First-principles data

Q: What does r2SCANh give for In2Al3As5 (space group Cmc2_1)?
A: The average volume per atom is 24.8 Å^3/atom.

Task: estimate the r2SCAN+U result for NdCr19O48 (space group R3) (remark: 4f levels left out).
Answer: calculated energy gap 1.66 eV

Q: What does r²SCAN give for LiPd2P (space group Fm-3m)?
A: The elastic shear modulus is 38 GPa and the Young's modulus of elasticity is 103 GPa.

Task: estimate the HSE06 result for RbInSb4 (space group C2).
Answer: calculated energy gap 1.60 eV

Task: estimate the r2SCAN+rVV10 result for GePo (space group R3m).
Answer: net magnetization 0.00 μB per atom

Q: What does r²SCAN give for a (10-10)-oriented LiBeSb surface (space group P6_3mc)?
A: The surface formation energy is 0.67 J/m2.

Task: estimate the r²SCAN result for LiAlW2Si3N8 (space group Pm).
Answer: net magnetization 0.00 μB per atom

Q: What does r2SCAN+U give for Li2Ni3O5 (space group C2/m) (remark: the magnetic order is undecided)?
A: The net magnetization is 0.40 μB per atom.

Task: estimate the Boltzmann equation in r2SCAN+rVV10 result for Cs2CdSiO4 (space group C222_1) (temperature: 300).
Answer: mode-averaged phonon linewidth normalized by frequency at room temperature in r2SCAN with van der Waals corrections 12.9 %

Q: What does r²SCAN give for bismuth iron chromium oxide (space group P2_1)?
A: The net magnetization is 0.00 μB per atom.

Task: estimate the r²SCAN result for Y3N2Te (space group P63/mmc).
Answer: calculated density 6.25 g/cm3, energy relative to competing phases 128 meV per atom, energy of cohesion 5.73 eV atom⁻¹ and DOS(EF) 0.23 per eV per atom

Q: What does r²SCAN give for Li3CaSbO5 (space group P-1)?
A: The enthalpy of formation is -2.24 eV atom⁻¹.

Task: estimate the DD-r2SCANH with spin-orbit coupling result for K2NaSbSeS3 (space group Cmc2_1).
Answer: calculated energy gap 3.65 eV

Q: What does HSE06 without dispersion (on r2SCAN+D4's structures) give for tungstenite (tungsten disulphide) (space group P6_3/mmc) (scheme: MBD-FI, parts: layers)?
A: The exfoliation energy per unit area from dispersion-uncorrected HSE06 is -2.8 meV Å⁻².

Task: estimate the r²SCAN result for 2H delafossite AuAlO2 (temperature: 300).
Answer: c-axis lattice thermal conductivity at room temperature from the Boltzmann transport equation with r2SCAN 34.97 W/(m·K)

Task: estimate the r2SCAN+rVV10 result for Se5S (space group P2/c).
Answer: average volume per atom 27.5 Å^3/atom

Task: estimate the HSE06 result for AuSi2 (space group Pbca).
Answer: calculated energy gap 0.00 eV

Q: What does r²SCAN give for CaV2O6 (space group C2/m)?
A: The average volume per atom is 12.3 Å^3/atom.

Q: What does r²SCAN give for calcium ferrite-type CaAl2O4 (space group Pnma)?
A: The frequency shift per unit pressure of the highest Gamma-point phonon is 3.40 cm⁻¹ per GPa, the mode Grüneisen parameter of the highest-frequency zone-center phonon is 0.88, the Raman pressure coefficient ∂ω/∂p (highest-frequency Raman line) is 3.82 cm⁻¹ per GPa, the min. mode Gruneisen parameter at Γ (wavenumbers over 50 cm⁻¹) is 0.86, the bulk modulus K under hydrostatic loading is 205 GPa and the frequency of the highest optical mode at q = 0 neglecting LO–TO splitting is 796 cm-1.

Q: What does r²SCAN give for Sr2AuScO4 (space group I4/mcm)?
A: The bulk modulus is 95 GPa.

Task: estimate the PBEsol result for lead niobate (space group Pbcn).
Answer: enthalpy of formation -2.42 eV atom⁻¹

Task: estimate the r²SCAN result for a (2 0 1)-oriented PtZn4 surface (space group P2_13).
Answer: surface formation energy 1.10 J/m2

Q: What does r²SCAN give for a (1 1 4)-oriented ZnGa2SnAs4 surface (space group I-4)?
A: The surface formation energy is 0.80 J/m2.

Q: What does r²SCAN give for NaTiO2 (space group P6_3/mmc)?
A: The difference in reflectivity between polarization directions at a wavelength of 633 nm is 22 points, the ⟨ε2^inter⟩ (λ = 800–2500 nm) is 2.8, the average C_abs/V of a small sphere in water (λ = 700–1350 nm) is 28.3 μm² per μm³ and the average C_abs/V of a small sphere in water (λ = 400–700 nm) is 3.3 μm² per μm³.